{"compound": "bare monoclinic ZrO2(001)", "system": "etch step CH3F(g) → CH3 (on 1 O) + F (on 2 Zr) (CH3F breaking its C-F bond), 1.07 nm² cell", "method": "r²SCAN+rVV10", "remark": "the surface is metastable, as it has a lower form; charges from the smooth valence density", "total Bader charge of the gas-derived atoms at the transition state [e]": -0.13, "total Bader charge of the gas-derived atoms in the adsorbed product state [e]": -0.22}